DFT results

crystal	symmetry	case	theory	remark	lowest optical-branch frequency at the BZ center (negative for an imaginary mode) [1/cm]
Cd5HgS3Se3	P3m1	-	Stillinger-Weber (force field)	-	34.30
MgY3Ga2	P4/mmm, tetragonal	-	GGA-PBEsol	-	82.02
Mg3HgZn3S7	R3m, rhombohedral	-	PET-OMat-S (machine-learned potential)	-	22.32
Sc2Rh4SnGe	P4/nmm, tetragonal	-	GGA-PBEsol	-	66.12
Al6P4SbAs	C222, orthorhombic	-	PET-OMAD-S (machine-learned potential)	-	83.82
VAgZn6	P4/mmm, tetragonal	-	PET-MAD-S 1.6 (machine-learned potential)	doubtful: it relaxed to a cell whose proportions differ from the given one's by over 8%	84.55
LiMg3Hf4Co6	Pm	-	PET-OMat-S (machine-learned potential)	-	67.89
C10H4Br2N4S4	P21/c, monoclinic	pressure: 4 GPa	r2SCAN+D3(BJ)	-	41.90
CsAgCdTe2	I-4m2	-	SevenNet-0 (machine-learned potential)	-	29.54
MgNa2SnS4	P-42m, tetragonal	-	GGA-PBEsol	-	73.45
TaNi5	F-43m, cubic	-	SevenNet-l3i5 (machine-learned potential)	-	-65.60
Si2Te3	P-31m, trigonal	-	rev-vdW-DF2	-	60.72
CuSbN2	I-42d, tetragonal	-	PBEsol+D3	-	63.53
Nb4GaC3	P63/mmc, hexagonal	-	PET-MAD-S 1.6 (machine-learned potential)	-	48.56
C5H9Br4Hg2NO2	P1, triclinic	-	rVV10	doubtful: the cell isn't fully relaxed	19.95
Hg2Cd2STe3	Pmmm, orthorhombic	-	MACE-MPA-0 (machine-learned potential)	-	-44.28